DFT results

When rhombohedral sodium tantalum nitride NaTaN₂ (R3̄m, no. 166) is calculated with r2SCAN+rVV10, the modulus of elasticity in shear is 111 GPa and the Young's modulus E is 267 GPa.
When orthorhombic intermetallic YThCo₁₀ (Cmmm, no. 65) is calculated with r²SCAN, the modulus of elasticity in shear is 48 GPa and the Young's modulus E is 130 GPa.
We ran GGA-PBEsol on LaYO2 (R-3m) and found that its modulus of elasticity in shear is 44 GPa and its Young's modulus E is 116 GPa.
When orthorhombic Ti₅Si₂Te₂ (Cmce, no. 64) is calculated with r²SCAN, the modulus of elasticity in shear is 69 GPa and the Young's modulus E is 170 GPa.
We ran r²SCAN on rhombohedral Li₈Sr₂Al₂Sb₂Se₅ (R3̄m, no. 166) and found that its modulus of elasticity in shear is 29 GPa and its Young's modulus E is 70 GPa.
We ran r²SCAN on rhombohedral Ti₅Ge₄N₃ (R3̄m, no. 166) and found that its modulus of elasticity in shear is 90 GPa and its Young's modulus E is 230 GPa.
When Mg2Ti3Pd17Au6 (P4/mmm) is calculated with r²SCAN, the modulus of elasticity in shear is 62 GPa and the Young's modulus E is 165 GPa.
We ran r2SCAN+rVV10 on monoclinic barium iron selenide BaFe₂Se₃ (Pm, no. 6) and found that its modulus of elasticity in shear is 17 GPa and its Young's modulus E is 44 GPa.
We ran r²SCAN on zinc telluride (ZnTe) and found that its modulus of elasticity in shear is 25 GPa and its Young's modulus E is 65 GPa. Measurements on it find a shear modulus of 23.5 GPa and a Young's modulus of 61.1 GPa.
When orthorhombic intermetallic BaY₃Pt₄ (Pmmn, no. 59) is calculated with GGA-PBEsol, the modulus of elasticity in shear is 27 GPa and the Young's modulus E is 71 GPa.
We ran r2SCAN+rVV10 on tetragonal ordered Ge₀.₂₅Si₀.₇₅ (I4̄2d, no. 122) and found that its modulus of elasticity in shear is 66 GPa and its Young's modulus E is 160 GPa.
We ran r²SCAN on monoclinic ordered ZrCuGe₀.₅Si₀.₅ (P2₁/m, no. 11) and found that its modulus of elasticity in shear is 85 GPa and its Young's modulus E is 215 GPa.
When trigonal cesium lutetium tungsten oxide CsLuW₂O₈ (P3̄m1, no. 164) is calculated with r²SCAN, the modulus of elasticity in shear is 17 GPa and the Young's modulus E is 41 GPa.
When cubic rhodium indium phosphide Rh₃In₂P (P4₁32, no. 213) is calculated with GGA-PBEsol, the modulus of elasticity in shear is 34 GPa and the Young's modulus E is 97 GPa.
When Na2GeTeO6 (R3) is calculated with r²SCAN, the modulus of elasticity in shear is 49 GPa and the Young's modulus E is 126 GPa.
We ran r2SCAN+rVV10 on eulytine (bismuth orthosilicate) and found that its modulus of elasticity in shear is 58 GPa and its Young's modulus E is 137 GPa.
We ran GGA-PBEsol on orthorhombic Li₃Ta₈Ir₈Al₃Sn₅ (Pmm2, no. 25) and found that its modulus of elasticity in shear is 90 GPa and its Young's modulus E is 233 GPa.
When Ti₂GaN MAX phase is calculated with r²SCAN, the modulus of elasticity in shear is 121 GPa and the Young's modulus E is 294 GPa.
When monoclinic InSbSe (Pm, no. 6) is calculated with r2SCAN+rVV10, the modulus of elasticity in shear is 11 GPa and the Young's modulus E is 28 GPa.
We ran r2SCAN+rVV10 on Ti2VW (Fm-3m) and found that its modulus of elasticity in shear is 26 GPa and its Young's modulus E is 75 GPa.
When orthorhombic gallium(III) telluride (Ga₂Te₃) (Imm2, no. 44) is calculated with r²SCAN, the modulus of elasticity in shear is 17 GPa and the Young's modulus E is 42 GPa.
We ran GGA-PBEsol on orthorhombic intermetallic Zr₃Fe (Pnma, no. 62) and found that its modulus of elasticity in shear is 33 GPa and its Young's modulus E is 90 GPa.
When Ta3AsS6 (P6322) is calculated with r2SCAN+rVV10, the modulus of elasticity in shear is 57 GPa and the Young's modulus E is 141 GPa.
We ran r²SCAN on orthorhombic Ag₂Al₆AsP₃S₄ (Pmc2₁, no. 26) and found that its modulus of elasticity in shear is 29 GPa and its Young's modulus E is 78 GPa.